Computed values

DFT (r2SCAN) predicts that Cu2Pa3Si4 in C2/m has a ΔHf of -0.53 eV atom⁻¹. r²SCAN+rVV10 gives NpTlSe2Cl in P21/m a ΔHf of -1.42 eV atom⁻¹. DFT (r2SCAN) predicts that Pt4FeY2Ge3 in P-4m2 has a ΔHf of -0.90 eV atom⁻¹. DFT (r2SCAN) predicts that MoUB4 in Pbam has a ΔHf of -0.58 eV atom⁻¹.